Computed values

Formula & Case & Functional & Remark & Thermochemical threshold energy at 0 K [eV] \\
\hline
the gas-phase dissociative electron attachment e⁻ + AlF3(PMe3) → AlF2(PMe3) + F⁻ & - & r2SCAN-D4//ωB97X-D3(BJ) & not checked against measurements & 3.65 \\
gas-phase dipolar dissociation e⁻ + Ru(CO)$_{2}$(NH$_{3}$) → Ru(CO)$_{2}$⁻ + NH$_{3}$⁺ + e⁻ & - & r2SCAN-D4//ωB97X-D3(BJ) & not checked against measurements & 9.89 \\
the gas-phase dissociative ionization e⁻ + SiOCl2 → SiCl2⁺ + O + 2 e⁻ & - & B2GP-PLYP-D3(BJ)//ωB97X-D3(BJ) & not checked against measurements & 14.97 \\
gas-phase dissociative electron attachment e⁻ + Mo(NtBu)2Br2 → Mo(NtBu)2Br⁻ + Br & - & r2SCAN-D4//ωB97X-D3(BJ) & not checked against measurements & 2.23 \\
reaction Mo(C$_{4}$H$_{6}$)(CO)$_{4}$(g) + e⁻ → Mo(C$_{4}$H$_{6}$)(CO)$_{3}$⁺(g) + CO(g) + 2e⁻ & ligand: butadiene & PBE0-D3(BJ)//ωB97X-D3(BJ) & not checked against measurements & 8.90 \\
the gas-phase dissociative electron attachment e⁻ + Ni(CO)2(OH2) → Ni(CO)(OH2)⁻ + CO & - & CCSD(T)//ωB97X-D3(BJ) & not checked against measurements; some of this molecule's thresholds have a large triples correction; spin-contaminated & 1.13 \\
gas-phase ion-pair formation e⁻ + AlMeEt → AlEt⁺ + CH3⁻ + e⁻ & - & B2GP-PLYP-D3(BJ)//ωB97X-D3(BJ) & not checked against measurements & 9.33 \\
gas-phase DEA reaction H$_{2}$NO + e⁻ → HNO + H⁻ & - & B2GP-PLYP-D3(BJ)//ωB97X-D3(BJ) & not checked against measurements & 2.23 \\
the gas-phase dissociative electron attachment e⁻ + RhCp(C2Me2) → RhCp⁻ + MeC≡CMe & C2Me2: 2-butyne & PBE0-D3(BJ)//ωB97X-D3(BJ) & not checked against measurements & 1.96 \\
the gas-phase dissociative ionization e⁻ + GeCl2(PMe3) → GeCl2⁺ + PMe3 + 2 e⁻ & - & r2SCAN-D4//ωB97X-D3(BJ) & not checked against measurements & 11.21 \\
dissociative (e,2e) ionization of gas-phase Cu(NH$_{3}$) to NH$_{3}$⁺ and neutral Cu & - & r2SCAN-D4//ωB97X-D3(BJ) & not checked against measurements & 10.65 \\
gas-phase ion-pair formation e⁻ + ZrCl3(SMe) → ZrCl2(SMe)⁺ + Cl⁻ + e⁻ & - & PBE0-D3(BJ)//ωB97X-D3(BJ) & not checked against measurements & 8.62 \\